Calculated properties

the reaction CH3C(O)O* + O* → CH2C(O)O* + OH* on Cu(111) was studied in r²SCAN+rVV10//rev-vdW-DF2 (remark: the same calculation in rev-vdW-DF2 missed its lab check; no saddle was found on the path), where its energy of the proposed path's top above the separately adsorbed reactants equals 1.03 eV.

Within PBEsol ΔSCF on r²SCAN+rVV10 geometries, a surface Co atom (bonded to 7 Si, and to Ti of the adsorbate; 0.6 Å below the adsorbate-free surface's top heavy atom) beside intact adsorbed Ti(NMe2)4 on clean Si-Co-Si trilayer-terminated CoSi2(111) (surface coverage 0.91 nm⁻²) (remark: its lab check passed, but had no case like this) is found to have a core-level Co 2p3/2 binding-energy shift (relative to the substrate's own line) of -0.19 eV.

gaseous TaF4(OtBu)⁺ (doublet, rearranged, cation of: (tert-butoxo)tetrafluorotantalum) was studied in ωB97X-D3(BJ), where its shortest Ta-F distance equals 1.836 Å and its Ta-O distance equals 2.101 Å.

Within transition-state theory on optB88-vdW//r²SCAN+rVV10, the reaction O-H* + Hf(NEtMe)4 → O-Hf(NEtMe)3* + HNEtMe (Hf(NEtMe)4 = tetrakis(ethylmethylamido)hafnium) at a full inhibitor layer of bis(dimethylamino)dimethylsilane (bound by SiMe2(NMe2)2 + H* → SiC4H12N* + C2H7N; 2.1 per nm²) on amorphous SiO2 with 4.1 OH/nm² (in-plane cell area 1.45 nm², pressure of the gas 10 Pa) (remark: not checked against measurements; from a constrained structure, not a true saddle; one patch of a glass that a learned potential made; the slab has a lower form; with estimated vibrations) is found to have a Arrhenius activation energy of the reaction from the adsorbed state (250 °C) of 0.74 eV, a log10 of the rate constant of the reaction from the adsorbed state in s⁻¹ (250 °C) of 1.6, a log10 of the reverse rate constant in s⁻¹ (250 °C) of 3.5 and a log10 of the reaction probability per collision (250 °C) of -9.1.

gaseous WOF4(NHMe2)⁻ (doublet, anion of: (dimethylamine)tetrafluorooxotungsten) was studied in ωB97X-D3(BJ), where its smallest F-W-N angle equals 74 degrees, its largest F-W-N angle equals 80 degrees, its smallest F-W-O angle equals 103 degrees, its largest F-W-O angle equals 104 degrees and its N-W-O angle equals 175 degrees.

the gas-phase dissociation PMe2(NCO)⁻ (in loosely held pieces) → PMe2 + NCO⁻ was studied in ωB97M-V//ωB97X-D3(BJ) (remark: not checked against measurements; the ion is at best metastable; a dipole-bound anion wouldn't show in this basis), where its dissociation energy at 0 K equals 0.41 eV.

Within RPBE//r²SCAN+rVV10, the reaction O-Hf(NEtMe)3* + H2O → O-Hf(NEtMe)2(OH)* + HNEtMe (co-reactant's ligand exchange; following O-H* + Hf(NEtMe)4 → O-Hf(NEtMe)3* + HNEtMe; the grafted Hf is bonded to two O and one OH of the surface) on hydroxylated monoclinic ZrO2(001), with 7.5 bridging OH per nm² (1.07 nm² cell) (remark: not checked against measurements) is found to have an adsorption energy before reaction (negative if bound) of -0.24 eV, a reaction energy (from the separated reactants to the separated products) of -1.35 eV, a reaction energy (from the separated reactants to the separated products, at the best site found) of -2.23 eV, a reaction energy (from the separated reactants to the adsorbed products, before desorption) of -0.65 eV and a desorption energy of the gaseous product of -0.70 eV.

oxygen vacancy in TaN(001)/a-SiO2/TaN(001) stack with oxygen content raised by 4.0 atoms per nm² (in a-SiO2, 3.9 Å from the outermost atomic plane of the electrode at interface 2, coordinated by 2 Si, 8.0×10¹³ cm⁻²) was studied in LAK (remark: one site in one model; not checked against measurements), where its formation energy at the electrode's Fermi level (against O2 molecules) equals 4.47 eV and its energy to move this site's O to the nearer interface (negative if favourable) equals 0.63 eV.

Within r²SCAN-D4//ωB97X-D3(BJ), the gas-phase dissociation TiEtCl2 → TiCl2 + C2H5 (remark: not checked against measurements) is found to have a bond dissociation energy at 0 K of 2.38 eV.

3C-SiC:Ga (F-43m, [Ga] = 1.8×10²¹ cm⁻³, 3.7% of C sites) (regularly spaced neutral dopants, constrained to the pristine r2SCAN cell, no SO coupling) was studied in LAK on r²SCAN geometries (remark: not checked against measurements; the valence band edge is ill-defined), where its calculated mean energy of the majority-spin Ga p level in the gap (above the valence band edge) equals 0.87 eV, its calculated bottom of the majority-spin Ga p level in the gap (above the valence band edge) equals -0.050 eV, its calculated top of the majority-spin Ga p level in the gap (above the valence band edge) equals 1.46 eV, its filling of the majority-spin Ga p level in the gap equals 99 % and its share on Ga of the majority-spin Ga p level in the gap equals 31 %.

Within transition-state theory on r²SCAN+rVV10, the reaction N-GaMe2* + H → N-GaMe(CH2)* + H2 (hydrogen abstraction by a radical; following N-H* + GaMe3 → N-GaMe2* + CH4; the grafted Ga is bonded to one N and one NH2 of the surface) on NH2- and H-covered GaN(10-10), each outermost Ga bearing one NH2 and each outermost N one H (surface supercell of 0.99 nm²) (remark: not checked against measurements) is found to have a log10 of the rate of crossing the barrier in s⁻¹ (from the gas at 1 Torr, per free site, 100 °C) of 5.0, a log10 of the rate of crossing the barrier in s⁻¹ (from the gas at 1 Torr, per free site, 200 °C) of 5.0, a log10 of the rate of crossing the barrier in s⁻¹ (from the gas at 1 Torr, per free site, 300 °C) of 5.0, a log10 of the rate of crossing the barrier in s⁻¹ (from the gas at 1 Torr, per free site, 400 °C) of 5.0, a log10 of the rate constant of crossing the barrier in s⁻¹ (from the adsorbed state, 100 °C) of 10.7 and a log10 of the rate constant of crossing the barrier in s⁻¹ (from the adsorbed state, 200 °C) of 11.2.

Within HSE06, W2CoB2 (tungsten cobalt boride) (Immm) (r2SCAN-relaxed structure, a < b < c) is found to have a ballistic conductance per area (across the (001) plane) of 0.561 ×10¹⁵ S/m², a ballistic conductance per area (across the (100) plane) of 0.694 ×10¹⁵ S/m², a ballistic conductance per area (across the (010) plane) of 0.902 ×10¹⁵ S/m², a ballistic conductance per area (across the (110) plane) of 0.749 ×10¹⁵ S/m², a ballistic conductance per area (across the (101) plane) of 0.673 ×10¹⁵ S/m² and a ballistic conductance per area (across the (011) plane) of 0.821 ×10¹⁵ S/m².

Within ωB97M-V without VV10//ωB97X-D3(BJ), gaseous MnOCl2 (name: dichlorooxomanganese) is found to have a dipole moment of 0.07 D.

Within rev-vdW-DF2, the band of the Al-F stretch of F bonded to two Al (mixed with the skeletal bend at Al bonded to three F and three O; motion of the slab's own bonds; 20 modes per cell) on fluorinated α-Al2O3(0001), with 15.3 bridging F per nm² (simulation cell of 1.4 nm²) (remark: not checked against measurements) is found to have an infrared intensity (per cell, field normal to the surface) of 0.0 km/mol.

RbAu4In2 (I4/mcm) (r2SCAN structure) was studied in PBEsol, where its product ρλ of resistivity and mean free path (constant mean free path, along a) equals 27.7 ×10⁻¹⁶ Ω m², its product ρλ of resistivity and mean free path (constant mean free path, along c) equals 12.0 ×10⁻¹⁶ Ω m² and its product ρλ of resistivity and mean free path (constant mean free path, from the conductivity's mean over directions) equals 19.3 ×10⁻¹⁶ Ω m².

Within HSE06, PbTa3S6 (lead tantalum sulfide) (P63/mcm) (r2SCAN-relaxed structure) is found to have a ballistic conductance per area (across the (0001) plane) of 0.0532 ×10¹⁵ S/m², a ballistic conductance per area (across the (10-10) plane) of 0.241 ×10¹⁵ S/m², a ballistic conductance per area (across the (11-20) plane) of 0.243 ×10¹⁵ S/m² and a ballistic conductance per area (across the (10-11) plane) of 0.229 ×10¹⁵ S/m².